Computed values

| formula | symmetry | method | DOS(E$_{F}$) [per eV per atom] |
|---|---|---|---|
| Sr$_{3}$Pd$_{3}$Ga$_{2}$ | Cmcm | r²SCAN | 0.48 |
| La$_{2}$RuC | Immm | r²SCAN+rVV10 | 0.72 |
| PuZrAs$_{2}$ | R$\bar{3}$m | r²SCAN | 0.18 |
| LaPt2B2C | I4/mmm | r²SCAN | 0.34 |
| HfPd6Pt5 | Immm | r²SCAN | 1.10 |
| Y6Pd2Al | Immm | r²SCAN | 0.72 |
| InSn$_{4}$S$_{5}$ | I4/m | r²SCAN | 0.17 |
| LaScZnGa | F$\bar{4}$3m | r²SCAN | 0.76 |